DFT results

Ba-La-Mg compound BaLaMg2 [P4/mmm, #123]
functional: DFT (PBEsol)
near-Fermi-level density of states (DOS, window half-width ≈ 0.2 eV): 1.074 states/eV per atom
mean Fermi speed: 2.877 10⁵ m/s
VRH shear modulus G: 14.88 GPa
isotropic Young's modulus in the Voigt–Reuss–Hill (VRH) scheme: 37.47 GPa
c11: 57.97 GPa
c12: -0.36 GPa